DFT results

| crystal | symmetry | case | theory | remark | result |
|---|---|---|---|---|---|
| Sc3CP | Cmcm | - | DFT-PBEsol | doubtful: the average over energy may be far from the value at the Fermi level itself, and can even change the other way | density of states within about 0.4 eV of the Fermi level 0.746 states/eV per atom |
| PdPt8Ca2Sr | C2/m | neutral vacancy on the platinum sublattice (7-fold site), 36-atom simulation cell | DFT-HSE06 | - | density of states within about 0.4 eV of the Fermi level 0.454 states/eV per atom |
| ZrCuP2 | P4/nmm | - | DFT-PBEsol | - | density of states within about 0.4 eV of the Fermi level 0.290 states/eV per atom |
| GaZn2Ir2 | P4/mbm | neutral antisite iridium on the gallium sublattice, 30-atom simulation cell | DFT-PBEsol | - | density of states within about 0.4 eV of the Fermi level 0.348 states/eV per atom |
| Y19ZrIn12 | C2 | - | DFT-r2SCAN | - | density of states within about 0.4 eV of the Fermi level 0.808 states/eV per atom |
| LaTa2Ir2 | I4/mmm | neutral Ir-on-Ta antisite, 25-atom cell | optB88-vdW | - | density of states within about 0.4 eV of the Fermi level 0.710 states/eV per atom |
| BaCaTa2O6 | P4/mmm | - | r2SCAN+D3(BJ)+SOC | - | density of states within about 0.4 eV of the Fermi level 0.244 states/eV per atom |
| MoLuO4 | C2/c | lanthanum-for-lutetium substitution, on 1 of 4 sublattice sites | DFT-r2SCAN | - | density of states within about 0.4 eV of the Fermi level 0.182 states/eV per atom; spin polarisation near the Fermi level 98.10 %; net spin moment of the cell 4 μB; largest spin moment on one atom 0.467 μB |
| Pt2Nb | Immm | cadmium-for-niobium substitution, on 1 of 9 sublattice sites | r2SCAN+rVV10 | - | density of states within about 0.4 eV of the Fermi level 0.580 states/eV per atom |
| La4Ge2As | I-42d | Si substituting for As, 1 in 4 | DFT-HSE06 | - | density of states within about 0.4 eV of the Fermi level 0.591 states/eV per atom |
| GaMg2 | P6_3/mmc | - | r2SCAN+D3(BJ)-ATM | - | density of states within about 0.4 eV of the Fermi level 0.373 states/eV per atom |
| Cu3Al2Te6 | R3 | - | DFT (LDA) | - | density of states within about 0.4 eV of the Fermi level 0.516 states/eV per atom |
| AuMnY2C | P4/mmm | boron-for-carbon substitution, on 1 of 6 sublattice sites | DFT-r2SCAN | - | density of states within about 0.4 eV of the Fermi level 0.501 states/eV per atom; net spin moment of the cell 0.000 μB; largest spin moment on one atom 3.187 μB |
| Ta2SrNaO6 | Cmmm | neutral vacancy on the tantalum sublattice, 30-atom simulation cell | DFT-PBEsol | - | density of states within about 0.4 eV of the Fermi level 0.625 states/eV per atom |
| Hf2Ni | I4/mcm | - | r2SCAN+rVV10+SOC | doubtful: the average over energy may be far from the value at the Fermi level itself, and can even change the other way | density of states within about 0.4 eV of the Fermi level 1.025 states/eV per atom |
| Ir3Ca5O12 | P-62m | sodium-for-iridium substitution, on 1 of 6 sublattice sites | DFT (LDA) | - | density of states within about 0.4 eV of the Fermi level 0.586 states/eV per atom |
| Cu2Co5 | R-3m | silver-for-copper substitution, 12.5% Ag doping | DFT-r2SCAN | - | density of states within about 0.4 eV of the Fermi level 0.706 states/eV per atom; spin polarisation near the Fermi level -59.92 %; net spin moment of the cell 35.67 μB; largest spin moment on one atom 1.905 μB |
| IrTi2WO8 | Cmm2 | - | DFT-r2SCAN | - | density of states within about 0.4 eV of the Fermi level 0.212 states/eV per atom |
| MnTiGe | Ima2 | hafnium-for-titanium substitution (11-fold site), on 1 of 12 sublattice sites | DFT (LDA) | - | density of states within about 0.4 eV of the Fermi level 0.799 states/eV per atom; spin polarisation near the Fermi level -31.42 %; net spin moment of the cell 13.4 μB; largest spin moment on one atom 1.769 μB |
| NbAlCN | P3m1 | - | DFT-HSE06 | - | density of states within about 0.4 eV of the Fermi level 0.380 states/eV per atom |
| GaCuNiSr | R3m | - | MS-B86bl | - | density of states within about 0.4 eV of the Fermi level 0.524 states/eV per atom |
| AuCo4Ti | F-43m | platinum-for-gold substitution, on 1 of 4 sublattice sites | DFT-PBEsol | - | density of states within about 0.4 eV of the Fermi level 1.287 states/eV per atom; spin polarisation near the Fermi level -59.72 %; largest spin moment on one atom 1.368 μB |
| La5Mg6Sr | Immm | - | DFT-r2SCAN | - | density of states within about 0.4 eV of the Fermi level 1.000 states/eV per atom |
| Pt6Sr2BP | R-3m | - | AM05 | - | density of states within about 0.4 eV of the Fermi level 0.366 states/eV per atom |